DFT results

AM05 run on NaSbSeTe (space group P3m1, trigonal) finished: electron effective mass = 0.15 m_e
PBEsol run on Mg₂CrSeO₈ (space group Amm2, orthorhombic) (remark: doubtful) finished: electron effective mass = 2.77 m_e
PBE run on InGaB2N4 (space group P-42m) finished: electron effective mass = 0.26 m_e
PBE run on SnSSe, freestanding sheet, +2.25% in-plane uniaxial strain perpendicular to the shortest lattice vector finished: electron effective mass = 0.36 m_e
PBE run on SnZrSi₂O₈ (space group Amm2, orthorhombic), under 1.5 GPa pressure finished: electron effective mass = 0.36 m_e
PBE run on cubic CsSnBr₃, uniaxial ε_[110] = +2%, ε_⊥ = 0 finished: electron effective mass = 0.16 m_e
PBEsol run on NaBiTi₂O₆ (space group P4mm, tetragonal) (remark: doubtful) finished: electron effective mass = 0.85 m_e
PBE run on ScN (space group P6₃/mmc, hexagonal), ε_biax = -1.5% in the (0001) plane finished: electron effective mass = 0.36 m_e
PBE run on ordered MgS₀.₈Se₀.₂ (space group R3m, rhombohedral) finished: electron effective mass = 0.24 m_e
PBEsol run on In₄GaAlP₆ (space group Cm, monoclinic), +1.5% [100] uniaxial strain finished: electron effective mass = 0.08 m_e
revTPSS run on ordered Ga₂Se₁.₅Te₁.₅, freestanding sheet finished: electron effective mass = 0.26 m_e
GFN1-xTB (tight binding) run on Zr₃PtS₈ (space group R-3m, rhombohedral), ε_biax = -1% in the (11-20) plane (remark: doubtful) finished: electron effective mass = 0.80 m_e